Simulation summary

At the PBE level, Fe₃Ru₃La₂Si₄ in P2/m, no. 10 (-0.5% uniaxial strain along [010]) shows a mean atomic volume of 15.9 A^3/atom.
According to PBEsol, LaAsP2 in C2/m (+3% biaxial strain in the (010) plane, other dimensions held) has an average nearest-neighbour interatomic distance of 2.525 Å, a smallest first-neighbour distance of phosphorus of 2.311 Å and a maximum distance from P to its first-shell neighbors of 2.433 Å.